DFT results

Task: estimate the RPBE on r2SCAN+rVV10 geometries result for one Ru atom on free-standing pristine monolayer GaSe (remark: not checked against measurements; a trap on the path costs more to leave).
Answer: cross-layer diffusion barrier starting at the landing site 0.20 eV

Q: What does RPBE on r2SCAN+rVV10 geometries give for a lone rhodium (Rh) atom on free-standing monolayer h-BN with a six-atom vacancy (one ring) singly H-terminated at each of 6 rim atoms (remark: not checked against measurements; a trap on the path costs more to leave; leaving the opening costs more)?
A: The cross-layer diffusion barrier starting at the landing site is 0.26 eV.

Q: What does r2SCAN+rVV10 give for Bi/1H-WSe<sub>2</sub> free-standing monolayer with two adjacent top-face Se monovacancies (one Bi atom) (remark: not checked against measurements)?
A: The through-sheet diffusion barrier from above, starting at the landing site is 6.68 eV and the through-layer migration barrier for an atom landing on the lower face, relative to its landing site is 4.01 eV.

Q: What does rev-vdW-DF2 on r2SCAN+rVV10 geometries give for single magnesium adatom on suspended monolayer TiS<sub>2</sub> (1T polytype) without defects (remark: not checked against measurements)?
A: The cross-layer diffusion barrier starting at the landing site is 2.85 eV.

Task: estimate the HSE06+rVV10 on r2SCAN+rVV10 geometries result for one Au atom on a free-standing trigonal-prismatic (1H) WSe<sub>2</sub> monolayer missing one Se atom from its upper face (remark: not checked against measurements).
Answer: through-sheet diffusion barrier from above, starting at the landing site 5.89 eV and through-layer migration barrier for an atom landing on the lower face, relative to its landing site 3.54 eV

Task: estimate the rev-vdW-DF2 on r2SCAN+rVV10 geometries result for one Mn atom on free-standing monolayer h-BN with a 21.8° tilt boundary of pentagons and heptagons, with B-B bonds (remark: not checked against measurements; assumes that the spin changes freely).
Answer: through-sheet diffusion barrier from above, starting at the landing site 1.91 eV and through-layer migration barrier for an atom landing on the lower face, relative to its landing site 1.92 eV

Q: What does RPBE on r2SCAN+rVV10 geometries give for a single Li adatom on suspended graphene containing a triple vacancy (remark: not checked against measurements; leaving the opening costs more)?
A: The cross-layer diffusion barrier starting at the landing site is 0.49 eV.

Q: What does rev-vdW-DF2 on r2SCAN+rVV10 geometries give for single Ag atom on freestanding graphene with a divacancy whose 4 edge carbons each bind a single H (remark: not checked against measurements)?
A: The cross-layer diffusion barrier starting at the landing site is 2.42 eV.

Q: What does rev-vdW-DF2 on r2SCAN+rVV10 geometries give for Y single atom on pristine 2D hexagonal bilayer SiO<sub>2</sub>, free-standing (remark: not checked against measurements; the path didn't fully converge; a trap on the path costs more to leave)?
A: The cross-layer diffusion barrier starting at the landing site is 1.43 eV.

Q: What does r2SCAN+rVV10 give for single Al atom on free-standing graphene with a C monovacancy whose 3 edge atoms are substituted by N (remark: not checked against measurements; leaving the opening costs more)?
A: The cross-layer diffusion barrier starting at the landing site is 1.87 eV.

Q: What does rev-vdW-DF2 on r2SCAN+rVV10 geometries give for a lone Mg atom on free-standing graphene with a 4-vacancy cluster comprising one C site and its three adjacent sites (remark: not checked against measurements; leaving the opening costs more)?
A: The cross-layer diffusion barrier starting at the landing site is 0.02 eV.

Task: estimate the r2SCAN+rVV10 result for one Fe atom on free-standing graphene with a divacancy whose 4 rim atoms are replaced by N (remark: not checked against measurements; the atom falls into the opening, which then holds it; leaving the opening costs more).
Answer: cross-layer diffusion barrier starting at the landing site 0.00 eV

Task: estimate the r2SCAN+rVV10 result for Fe/1H-WSe<sub>2</sub> free-standing monolayer with two adjacent top-face Se monovacancies (one Fe atom) (remark: not checked against measurements).
Answer: through-sheet diffusion barrier from above, starting at the landing site 2.95 eV and through-layer migration barrier for an atom landing on the lower face, relative to its landing site 0.60 eV

Task: estimate the RPBE on r2SCAN+rVV10 geometries result for one Cu atom on free-standing monolayer 1H-MoSe2 with a vacancy of one Mo and three of its Se neighbours (cut from the upper face) (remark: not checked against measurements; leaving the opening costs more).
Answer: through-sheet diffusion barrier from above, starting at the landing site 0.05 eV and through-layer migration barrier for an atom landing on the lower face, relative to its landing site 0.00 eV

Task: estimate the RPBE on r2SCAN+rVV10 geometries result for one Nb atom on free-standing pristine monolayer 1H-WS2 (remark: not checked against measurements; a trap on the path costs more to leave; assumes that the spin changes freely).
Answer: cross-layer diffusion barrier starting at the landing site 3.34 eV

Q: What does r2SCAN+rVV10 give for Ni single atom on freestanding graphene with a V<sub>6</sub> hole (one C6 ring removed) edged by 6 substitutional O atoms (remark: not checked against measurements; the saddle is unconfirmed; assumes that the spin changes freely)?
A: The cross-layer diffusion barrier starting at the landing site is 1.03 eV and the penetration barrier through the sheet from the most stable site is 1.12 eV.

Task: estimate the rev-vdW-DF2 result for one Ni atom on suspended single-layer 1H-NbS<sub>2</sub> with two vertically aligned S vacancies, one per face (remark: not checked against measurements).
Answer: cross-layer diffusion barrier starting at the landing site 0.97 eV

Task: estimate the RPBE on r2SCAN+rVV10 geometries result for Pt single atom on pristine GaSe monolayer, free-standing (remark: not checked against measurements; a trap on the path costs more to leave).
Answer: cross-layer diffusion barrier starting at the landing site 0.49 eV

Task: estimate the HSE06+rVV10 on r2SCAN+rVV10 geometries result for single Ir atom on free-standing monolayer 1H-MoSe<sub>2</sub> with one Se of the top layer substituted by O (remark: not checked against measurements; a trap on the path costs more to leave; from below, a trap on the path costs more to leave).
Answer: through-sheet diffusion barrier from above, starting at the landing site 0.42 eV and through-layer migration barrier for an atom landing on the lower face, relative to its landing site 0.81 eV

Q: What does HSE06+rVV10 on r2SCAN+rVV10 geometries give for Ni on free-standing 1L h-BN with a V_B under +6% biaxial strain (tensile) (remark: not checked against measurements; the top is a crossing of two electronic states; leaving the opening costs more; this method shows no barrier at that structure)?
A: The cross-layer diffusion barrier starting at the landing site is -0.04 eV.

Task: estimate the r2SCAN+rVV10 result for one Ru atom on free-standing monolayer 1H-WSe2 with two Se vacancies, one in each face and as close as they can be (remark: not checked against measurements; leaving the opening costs more).
Answer: cross-layer diffusion barrier starting at the landing site 1.85 eV

Task: estimate the HSE06+rVV10 on r2SCAN+rVV10 geometries result for single Na atom on free-standing graphene with a C monovacancy whose 3 edge atoms are substituted by N (remark: not checked against measurements).
Answer: cross-layer diffusion barrier starting at the landing site 4.59 eV

Task: estimate the r2SCAN+rVV10 result for Ni adatom on free-standing 1H-WS<sub>2</sub> monolayer with a WS_6 vacancy, one W removed with all six nearest S (remark: not checked against measurements; the empty opening is metastable; the atom falls into the opening, which then holds it; leaving the opening costs more).
Answer: cross-layer diffusion barrier starting at the landing site 0.00 eV

Task: estimate the rev-vdW-DF2 on r2SCAN+rVV10 geometries result for one Cu atom on free-standing monolayer InSe with one Se vacancy in the upper face (remark: not checked against measurements; a trap on the path costs more to leave; from below, a trap on the path costs more to leave; leaving the opening costs more).
Answer: through-sheet diffusion barrier from above, starting at the landing site 0.64 eV and through-layer migration barrier for an atom landing on the lower face, relative to its landing site 0.43 eV